First-principles data

Formula, System, Theory, Remark, Result
Si₀.₅Ge₀.₅(100)(2×1) with two Cl per dimer (one on each atom), "etch step (*Ge)2GeCl2 → the surface without it + GeCl2(g) (GeCl2 leaving; once the site has reacted with 1 HCl), at the Ge that starts bonded to Cl at 2.17, Cl at 2.18, Ge at 2.45 and Ge at 2.46 Å, whose 2.45 Å bond breaks, whose 2.46 Å bond breaks, 1.22 nm² cell", HSE06-D3(BJ)//r²SCAN+rVV10 with a ωB97M-V cluster correction, r2SCAN+rVV10 missed its lab check on desorption; includes the strain of a crowded layer; one random arrangement of the alloy, reaction energy (to the separated products) 2.10 eV; desorption energy of the gaseous product 0.60 eV
reaction Hf(CH3O)(MeCp)2(CH3)* + H* → Hf(CH3O)(MeCp)2* + CH4* on Si-terminated HfSi(210) (axes b < c < a), -, rev-vdW-DF2, this method puts whole depositions too far uphill, reaction energy (each species adsorbed separately) -0.84 eV
the reaction Ti(CH3)(Cp)* → Ti(CH3)* + (Cp)* on Si/Ti-terminated C54-TiSi2(131) (axes a < b < c), -, RPBE//rev-vdW-DF2, this method puts whole depositions too far uphill, reaction energy (each species adsorbed separately) 0.94 eV
step SiH₄* + F* → SiH₃* + HF* on Rh(111) with a preadsorbed F coverage of 11.9 nm⁻², 1.01 nm² cell, RPBE//rev-vdW-DF2, not checked against measurements; it may split as it lands; an adsorbed state may be short-lived, reaction energy (each species adsorbed separately) -1.77 eV
a-SiO₂ surface with an areal OH density of 4.1 × 10¹⁴ cm⁻², "reaction O-H* + O-Ti(C5Me5)(OMe)2* → (O)2Ti(C5Me5)(OMe)* + MeOH (later ligand exchange; following O-H* + Ti(C5Me5)(OMe)3 → O-Ti(C5Me5)(OMe)2* + MeOH; the grafted Ti is bonded to one O of the surface), 1.45 nm² cell", r²SCAN+rVV10, not checked against measurements; one patch of a glass that a learned potential made, "reaction energy (to the separated products, at the best site found) 0.92 eV"
reaction acac* → CH3CCHC(CH3)O* + O* on Al/Cu-terminated θ-CuAl2(101), acac: acetylacetonate, r²SCAN+rVV10//rev-vdW-DF2, not checked against measurements; the surface itself rearranges, reaction energy (each species adsorbed separately) -0.97 eV
the reaction CHCF2* → CCF2* + H* on Ir(100), -, r²SCAN+rVV10//rev-vdW-DF2, not checked against measurements, reaction energy (each species adsorbed separately) -0.39 eV
vitreous Hf₂Si₂O₅N₂, "reaction Hf-O + HBr → Hf-Br + H-O of one molecule with one Hf-O bond, at one 1.97 Å bond picked as typical, with the attacked Hf bonded to 4 O and 2 N, and the leaving O to 2 Hf at an angle of 132° to the bond", rev-vdW-DF2 on r²SCAN+rVV10 geometries, the same calculation in r2SCAN+rVV10 missed its lab check on reaction energies; a learned potential made the glass; other bonds change too; the search is unsure in glasses with a metal; the molecule falls apart with no barrier; the attacked bond doesn't fully break, "reaction energy (from the free gas and the empty glass, negative if favourable) 0.91 eV"
the reaction Si2H6* → 2 SiH3* on Ru(0001) precovered with 2.5 acac per nm², "1.59 nm² cell, acac: acetylacetonate", RPBE//rev-vdW-DF2, not checked against measurements; an adsorbate has partly split; an adsorbed state may be short-lived; it may split as it lands, reaction energy (each species adsorbed separately) -0.16 eV
"reaction of adsorbed N,N'-dimethylacetamidinate with adsorbed CH₃CH₂OH to give adsorbed N,N'-dimethylacetamidine and adsorbed CH₃CH₂O on Co(0001)", "HMe-amd: N,N'-dimethylacetamidine, Me-amd: N,N'-dimethylacetamidinate", r²SCAN+rVV10//rev-vdW-DF2, not checked against measurements, reaction energy (each species adsorbed separately) -0.59 eV
HI* → H* + I* bond scission on Si-terminated NbSi₂ (101̄2) pre-covered with 9.8 Si nm⁻², 1.53 nm² cell, r²SCAN+rVV10//rev-vdW-DF2, not checked against measurements; an adsorbed state may be short-lived, reaction energy (each species adsorbed separately) -1.89 eV
hydroxylated α-Al₂O₃(0001) with 15.3 bridging OH per nm², "reaction O-H* + SiF4 → O-SiF3* + HF (first ligand exchange), 1.37 nm² cell", RPBE//r²SCAN+rVV10, not checked against measurements, "reaction energy (from the separated reactants to the separated products) 0.57 eV; reaction energy (from the separated reactants to the separated products, at the best site found) 0.37 eV; reaction energy (from the separated reactants to the adsorbed products, before desorption) 0.18 eV; desorption energy of the gaseous product 0.39 eV"
"transfer of one H atom from adsorbed cyclo[C(CHC)CHCHCHCH] to the surface, giving cyclo[C(CHC)CCHCHCH]*, on the aluminum-terminated (101̄1) facet of Ni₂Al₃", -, RPBE//rev-vdW-DF2, not checked against measurements, reaction energy (each species adsorbed separately) 0.20 eV
Ge(111) with one F on each top Ge atom, "etch step (*Ge)2GeF2 + Br2(g) → (*Ge)GeBrF2 + *GeBr (Br2 breaking the Ge-Ge back bond; once the site has reacted with 1 F2), 1.25 nm² cell", r²SCAN+rVV10, not checked against measurements; an adsorbed atom starts beneath the surface; other bonds change too, "reaction energy (from the separated reactants to the product, at the best site found) -1.03 eV"
vitreous SrTiO₃, "reaction Sr-O + HF → Sr-F + H-O of one molecule with one Sr-O bond, at one 2.66 Å bond picked for a low transition state, with the attacked Sr bonded to 7 O, and the leaving O to 1 Ti and 3 Sr at angles of 81°, 107° and 136° to the bond", r²SCAN on r²SCAN+rVV10 geometries, the same calculation in r2SCAN+rVV10 missed its lab check on reaction energies; a learned potential made the glass; other bonds change too; the search is unsure in glasses with a metal; the molecule falls apart with no barrier; the attacked bond doesn't fully break, "reaction energy (from the free gas and the empty glass, negative if favourable) -1.35 eV"
splitting of CH₃CH(CH₃)NC(C)NCH(CH₃)CH₃* into CH₃CH(CH₃)NCC* + CH₃CH(CH₃)N* on the mixed cobalt/silicon-terminated CoSi₂(110) surface, -, RPBE//rev-vdW-DF2, not checked against measurements, reaction energy (each species adsorbed separately) -0.18 eV
"OH_ads → H_ads + O_ads on NiAl(100), Al-terminated", -, rev-vdW-DF2, not checked against measurements, reaction energy (each species adsorbed separately) -0.44 eV
dissociation of adsorbed TaNBr₄ into adsorbed TaBr₄ and adsorbed N on the N-terminated (101̄1) surface of ε-TaN, -, r²SCAN+rVV10//rev-vdW-DF2, this method puts whole depositions too far uphill, reaction energy (each species adsorbed separately) 0.31 eV
surface reaction SiH₂I₂_ads → SiHI₂_ads + H_ads on tetragonal MoSi₂(110) terminated by both Mo and Si atoms, -, optB88-vdW//rev-vdW-DF2, not checked against measurements, reaction energy (each species adsorbed separately) -0.05 eV
elementary step SiHCH₃* + * → CH₃* + SiH* on Si-terminated Mo₅Si₃(110), -, RPBE//rev-vdW-DF2, not checked against measurements, reaction energy (each species adsorbed separately) 0.43 eV
"loss of one Cl atom from adsorbed Al(C₂H₅)Cl₂ to the Al/Ru-terminated RuAl(110) surface, leaving Al(C₂H₅)Cl* and Cl*", -, optB88-vdW//rev-vdW-DF2, this method puts whole depositions too far uphill, reaction energy (each species adsorbed separately) 0.16 eV
(2×1)-reconstructed Si(100) surface with each dimer atom capped by a single H, "etch step H2O2(g) → H2O (near the surface, with no covalent bond to it) + O (on the site's neighbour Si and a further Si), with the surface's Si-Si and P-Si parted (the first reaction of H2O2 near the Si-Si back bond of (*Si)2(*SiH)SiH; doped with P; P in place of a subsurface Si, two bonds from the site), 1.18 nm² cell", HSE06-D3(BJ)//r²SCAN+rVV10, "not checked against measurements; a state is metallic, and so sensitive to the k-mesh; for very heavy doping, and the dopant's effect is uncertain by about 0.1 eV; its electronic state is in doubt", reaction energy (from the separated reactants to the product) -3.77 eV
amorphous Si₃N₄ surface bearing 4.3 fluorine atoms and 4.3 NH groups per square nanometer, "etch step (*N)2SiF2 + F2(g) → (*N)SiF3 + *NF (F2 breaking the Si-N back bond; once the site has reacted with 1 HF), at the Si that starts bonded to F at 1.58, F at 1.58, N at 1.72 and N at 1.74 Å, whose 1.74 Å bond breaks, 1.16 nm² cell", rev-vdW-DF2//r²SCAN+rVV10, "not checked against measurements; its edge-sharing tetrahedra may be unusually reactive; one patch of a glass that a learned potential made; one site of one small amorphous model; the surface is metastable, as it has a lower form", reaction energy (from the separated reactants to the product) -3.51 eV
*SiBrCH₃ decomposition to *CH₃ + *SiBr over the Si-terminated (021) facet of ZrSi₂ (lattice constants c < a < b), -, optB88-vdW//rev-vdW-DF2, not checked against measurements, reaction energy (each species adsorbed separately) -0.46 eV